First-principles data

| formula | symmetry | system | theory | remark | result |
|---|---|---|---|---|---|
| low-density a-InGaZnO$_4$ model with ρ = 5.24 g·cm⁻³ | - | O atom (bonded to 1 In and 2 Ga; 3.53 Å from the defect) at an O vacancy holding one H (charge -1; as H on metal; the missing O was bonded to 2 In and 1 Ga; nearest metals In at 1.6 Å, In at 2.0 Å, In at 2.9 Å, In at 3.5 Å and Ga at 3.5 Å) | HSE06 on r2SCAN geometries | such values missed their lab check; a learned potential made the glass; metals trap two of the electrons, and in HSE06 such forms are almost never as stable as charge +1; the sign means little, as η is near 1 | quadrupole coupling C_Q of ¹⁷O 5.02 MHz |
| β-gallium oxide | C2/m | C interstitial, net spin moment: 0 μB for charge +4, 1 μB for charge +3 | r²SCAN | one charge is never the lowest (negative U); this method missed its lab check | transition level above valence band (+4/+3) 1.73 eV; transition level below conduction band (+4/+3) 1.29 eV |
| amorphous WO$_3$ with 4.1 OH/nm² (model of the native oxide on W) | - | MoO2Cl2 adsorbed on a full inhibitor layer of bis(dimethylamino)dimethylsilane (bound by SiMe2(NMe2)2 + 2 H* → SiC4H13N* + C2H7N; 2.0 per nm²), less one molecule per cell,, 1.46 nm² periodic slab model | transition-state theory on rev-vdW-DF2//r2SCAN+rVV10 | not checked against measurements; one patch of a glass that a learned potential made; with estimated vibrations | Arrhenius activation energy of molecular desorption (400 °C) 1.10 eV; log10 of the rate constant of molecular desorption in s⁻¹ (250 °C) 7.2; log10 of the rate constant of molecular desorption in s⁻¹ (400 °C) 9.6; log10 of the rate constant of molecular desorption in s⁻¹ (550 °C) 11.1 |
| the gas-phase dissociative ionization e⁻ + Ir(Me-amd)(C2H4) → Ir(Me-amd)⁺ + C2H4 + 2 e⁻ | - | Me-amd: N,N'-dimethylacetamidinato | B2GP-PLYP-D3(BJ)//ωB97X-D3(BJ) | not checked against measurements | thermochemical threshold energy at 0 K 8.75 eV |